Simulation summary

Hf9HgSn2 [P42/mmc]; r²SCAN; ΔE<sub>f</sub>: -0.19 eV/atom
P6/mmm ZrB2(10-11) on P42/mnm SnO2(110); r2SCAN+rVV10; shortest interatomic distance across the interface: 1.48 Å; interface dipole: -1.70 eV
cubic Pt (111)/orthorhombic PbBr<sub>2</sub> (001) interface; r2SCAN+rVV10 with HSE06 band edges (remark: this method failed a lab check: a barrier's change between two metals on one substrate); electron injection barrier: 1.40 eV; hole injection barrier: 2.11 eV
hexagonal InN (10-10) covered by hexagonal CdBr<sub>2</sub> (0001) [4H polytype]; r2SCAN+rVV10; work of separation per unit area: 0.345 J m-2; shortest interatomic distance across the interface: 3.32 Å; interface dipole: -0.335 eV
Zn0.9375Mg0.0625Se/In0.75Al0.25P on In0.75Ga0.25P(110); HSE06 + SOC (remark: this method failed a lab check: barrier for electrons); conduction band offset of In<sub>0.75</sub>Al<sub>0.25</sub>P with respect to Zn<sub>0.9375</sub>Mg<sub>0.0625</sub>Se: 0.166 eV
monolayer WSi2N4 on Y(0001); r2SCAN+rVV10 with HSE06 band edges (remark: the sheet didn't stay whole; this method failed a lab check: a barrier's change between two contacts, against spectra); electron injection barrier: 1.10 eV; hole injection barrier: 1.60 eV
cubic SrTiO<sub>3</sub> (100) covered by tetragonal W<sub>2</sub>B (001); r2SCAN+rVV10 (remark: this method failed a lab check: work of separation); work of separation per unit area: 3.80 J m-2
Na<sub>2</sub>FeAlO<sub>4</sub> [No. 4]; r2SCAN+U; density: 3.09 g/cm3; E<sub>compound</sub> − E<sub>competing</sub> phases: 15 meV atom⁻¹
cubic Al (100)/orthorhombic CaZrO<sub>3</sub> (010) interface; r2SCAN+rVV10 with HSE06 band edges (remark: this method failed a lab check: a barrier's change between two metals on one substrate); electron injection barrier: 1.33 eV; hole injection barrier: 4.31 eV
Zr<sub>2</sub>TaNb<sub>2</sub>Al<sub>15</sub> [No. 139]; r²SCAN; net magnetic moment μ: 0.00 μB per atom
monoclinic NiWO<sub>4</sub> (120) covered by cubic HfO<sub>2</sub> (110); r2SCAN+rVV10; work of separation per unit area: 2.03 J m-2; shortest interatomic distance across the interface: 1.84 Å; interface dipole: -1.40 eV
rhombohedral Al<sub>2</sub>O<sub>3</sub> (01-12) covered by tetragonal SrWO<sub>4</sub> (101); r2SCAN+rVV10; work of separation per unit area: 0.939 J m-2; shortest interatomic distance across the interface: 1.88 Å; interface dipole: -1.99 eV